Calculated properties

According to DFT-r2SCAN, an O atom (bonded to 3 In and 1 Ga at 1.93 to 2.44 Å) in non-crystalline In-Ga oxide of metal composition In:Ga = 2:1 (pristine structure from quench run 6) (remark: such values missed their lab check; a learned potential made the glass) has a quadrupole coupling C_Q of ¹⁷O of 2.16 MHz and a field-gradient asymmetry η of 0.64.
At the PBEsol on rescaled r2SCAN geometries level, a suspended (110)-oriented film, 0.64 nm in thickness, of HfN in Fm-3m, no. 225 (thickness of 4 atomic planes) (remark: functionals differ widely on its moments; a lower magnetic state may have been missed) shows a largest atomic magnetic moment of 0.00 μB.